crystal & system & theory & remark & solution energy at the lowest site (from the free gas, negative if bound, median over 5 cells) [eV] & solution energy at the lowest site with zero-point energy (from the free gas, negative if bound, median over 5 cells) [eV] \\
\hline
SiO$_{2}$ (amorphous) & one Ne atom & r²SCAN+rVV10 & a learned potential made the glass & -0.16 & -0.15 \\